LDA run on Tl₃Pt₂ (space group P-3m1) finished: density of states within about 0.2 eV of the Fermi level = 0.229 states/eV per atom
SCAN run on hcp zirconium finished: density of states within about 0.2 eV of the Fermi level = 0.932 states/eV per atom, mean Fermi velocity = 3.282 10⁵ m/s